First-principles data

compound, symmetry, case, method, remark, substitutional energy [eV]
Ga4AlN3P2, C2, "In substituting for Ga (4-fold site), 1 in 12", PBEsol, -, 1.03
AlGa4InSb6, "P2, no. 3", "Sn_Sb (next to 1 Al, 2 Ga and 1 In), 1 in 24", r2SCAN+SOC, doubtful: it includes the strain energy of another functional's geometry, 0.79
AlAg3La, "I4mm, no. 107", "Sn_Al, 1 in 5", MACE-MPA-0 (machine-learned potential), -, -0.19
3R-GaSe, -, "Te_Se (site 2 of 2), 1 in 14", MACE-MPA-0+D3(BJ) (machine-learned potential), -, 0.62